Computed values

DFT-r2SCAN gives the lanthanum bismuth hafnium oxide LaBiHf₂O₇ [#78] a magnetic moment of 0.00 μB/atom.
Measurements on As2Te3 (C2/m) find a band gap of 1.0 eV (298 K). DFT-HSE06 predicts that β-diarsenic tritelluride has a calculated lowest direct bandgap of 0.57 eV.
anisotropic Eliashberg theory in PBEsol, with spin-orbit coupling gives the palladium bismuth telluride Pd₃Bi₅Te [#156] an anisotropic Migdal–Eliashberg critical temperature Tc with spin–orbit coupling (SOC) of 0.3 K.
DFT-r2SCAN predicts that ScZr₃CN₃ [#221] has a ΔHf of -1.82 eV atom⁻¹.
derived from first-order quasi-harmonic phonons in HSE06 (with r2SCAN's k-mesh correction) gives La3Si6N11 [P4bm] a thermoelastic relaxation strength at 300 K (HSE06) of 1.97 parts per thousand.
phonons at Γ and the response to a field (r2SCAN) predicts that the yttrium carbide Y₄C₃ [#220] (temperature: 600, bands: hse06, carriers: holes, doping: 19) has a static dielectric constant used in AMSET of 81.5 and an effective polar phonon energy of 38 meV.
AMSET without the carriers' screening of phonons (r2SCAN's bands fitted to HSE06's, with spin-orbit coupling) predicts that OsSb2 [Pnnm] (temperature: 300, bands: hse06, carriers: electrons, doping: 19) has an AMSET electron drift mobility at T = 300 K of 88 cm²/(V s), a second-best-axis μn at 300 K computed with AMSET of 109 cm²/(V s), a POP share of the total electron scattering rate at 300 K (pure crystal) of 98 %, a polar optical phonon scattering rate of electrons in the pure crystal at 300 K of 31.8 per ps, a μn from AMSET at 300 K and 10¹⁹ electrons/cm³ of 68 cm²/(V s) and an AMSET n-type conductivity at 300 K for n = 10¹⁹ cm⁻³ of 109 S/cm.
r2SCAN+D4 predicts that PtSiS [P213] has a V/N of 16.2 Å³ per atom.
r2SCAN+rVV10 predicts that the (0001) facet of GeSbTe [#164] has a surface energy σ of 0.19 J/m^2.
DFT-r2SCAN gives BeGaB₃O₇ [#186] a ρ of 3.79 g/cm^3 and a cohesive energy Ec of 6.21 eV atom⁻¹.
DFT-r2SCAN gives BAsO₃ [#198] a bulk modulus B of 7 GPa.
Measurements on Si0.5Ge0.5 (alloy, amorphous) find an optical gap of 1.43 eV (film, hydrogenated a-Si,Ge:H, about 50 at.% Ge, magnetron sputtered, Tauc plot). DFT-HSE06 gives GeSi [#187] a calculated bandgap of 0.91 eV.
DFT-HSE06 gives MoRuIrB6 [Ama2] a calculated bandgap of 0.00 eV.
DFT-r2SCAN gives the potassium aluminum tin telluride K₂Al₄SnTe₈ [#5] a V/N of 33.2 Å³ per atom.
r2SCAN+U predicts that V₆B₁₄O₂₅NI [#146] has a ρ of 3.61 g/cm^3 and an energy above the convex hull of competing phases of 55 meV atom⁻¹.
DFT-r2SCAN predicts that Ge3SiO8 [Immm] (temperature: 300) has a κL along the highest-κ direction at 300 K (r2SCAN, BTE) of 43.86 W m⁻¹ K⁻¹, an average LTC at 300 K excluding isotope scattering, from r2SCAN Boltzmann transport calculations of 37.89 W m⁻¹ K⁻¹, a r2SCAN BTE 4ph share of heat-carrying phonon scattering at T = 300 K of 2.2 %, a phonon mean free path at which the normalized cumulative κL reaches 0.5 (BTE with r2SCAN, T = 300 K) of 67.5 nm, an aa component of the lattice thermal conductivity tensor at 300 K (BTE with r2SCAN force constants) of 33.22 W m⁻¹ K⁻¹ and a component of the lattice thermal conductivity tensor along b at 300 K (DFT-r2SCAN, BTE) of 31.79 W m⁻¹ K⁻¹.
r2SCAN+rVV10 predicts that Y(O₂)F [#187] has a magnetic moment of 0.00 μB/atom.
DFT-r2SCAN gives the (110) facet of MgIn intermetallic [#88] a surface energy σ of 0.51 J/m^2.
Measurements on Zr5Ge3 (P63/mcm) find a resistivity of 166 μΩ cm. phonons alone in r2SCAN, at 300 K gives the zirconium germanide Zr₅Ge₃ [#193] (spin-orbit: if heavy) a resistivity due to electron-phonon scattering at 300 K of 42.36 μΩ-cm and an electronic mean free path ℓ at T = 300 K of 6.4 nm.
DFT-r2SCAN gives Zr₃Mo₃SiC₅ [#160] a V/N of 12.3 Å³ per atom.
r2SCAN, for the best-conducting or the mean polarisation predicts that TiRu3O8 [Immm] (remark: above a zero of ε1 at 1.29 eV that is too damped to count) has an energy of the first plasmon for the polarisation of highest conductivity or averaged over polarisations of 10.54 eV.
r2SCAN+rVV10 gives the (101̄3) facet of barium praseodymium selenide BaPr₂Se₃ [#164] a surface energy σ of 0.75 J/m^2.
r2SCAN+rVV10 predicts that the (013) facet of Cs₂Au₃ intermetallic [#71] has a surface energy σ of 0.54 J/m^2.
DFT-HSE06 predicts that the calcium tin oxide Ca₄SnO₆ [#167] has a calculated bandgap of 5.18 eV.
DFT-r2SCAN gives Ti3Rh5B2 [P4/mbm] (remark: the magnetic order is undecided) a magnetic moment of 0.00 μB/atom.
r2SCANh predicts that the manganese tungsten oxide MnW₆O₁₂ [#148] has a ΔHf of -1.97 eV atom⁻¹.
r2SCAN+rVV10 gives the titanium niobium telluride TiNb₂Te₆ [#162] a calculated bandgap of 0.00 eV.
DFT-HSE06 gives GaSiCN [#156] a calculated bandgap of 4.12 eV.
r2SCAN+rVV10 predicts that the yttrium boride YB [#191] has a magnetic moment of 0.24 μB/atom.
DFT-r2SCAN predicts that Hf2TiN2 [C2/m] has a bulk modulus B of 218 GPa.
DFT-r2SCAN predicts that spinel magnesium cobaltite (temperature: 300, grain: 1000) has a κL along the highest-κ direction at 300 K (r2SCAN, BTE) of 64.30 W m⁻¹ K⁻¹, an average LTC at 300 K excluding isotope scattering, from r2SCAN Boltzmann transport calculations of 65.06 W m⁻¹ K⁻¹, a r2SCAN BTE 4ph share of heat-carrying phonon scattering at T = 300 K of 1.9 %, a phonon mean free path at which the normalized cumulative κL reaches 0.5 (BTE with r2SCAN, T = 300 K) of 199.1 nm, an aa component of the lattice thermal conductivity tensor at 300 K (BTE with r2SCAN force constants) of 64.30 W m⁻¹ K⁻¹ and a component of the lattice thermal conductivity tensor along b at 300 K (DFT-r2SCAN, BTE) of 64.30 W m⁻¹ K⁻¹.
Measurements on PbZrO3 (Pbam) find an electronic permittivity of 4.8. HSE06, on the structure from r2SCANh gives cubic lead(II) zirconate [#221] an ion-clamped dielectric constant from the HSE06 hybrid functional of 5.72.